{"compound": "tetragonal Ba₂ZrSnO₆", "space_group": "P4/mmm", "method": "HSEsol", "E_f [eV atom⁻¹]": -2.96}
{"compound": "α-Sr2VO4", "space_group": "I4/mmm", "system": "transition: Néel", "method": "r2SCAN linear response", "Curie-Weiss temperature from linear response [K]": -234, "magnon band width W_mag (linear-response method) [meV]": 148, "spin-wave velocity v_sw from linear-response theory [km/s]": 62.4, "experimental value": "Curie-Weiss temperature 47 K (tetragonal, polycrystal, Curie-Weiss fit above 100 K, SQUID magnetometry)"}
{"compound": "rhombohedral TlHgF₃", "space_group": "R3c", "method": "HSE", "calculated VBM–CBM gap [eV]": 3.88}
{"compound": "orthorhombic Hf₂Ni", "space_group": "Pnma", "method": "r²SCAN", "E_f [eV atom⁻¹]": -0.31}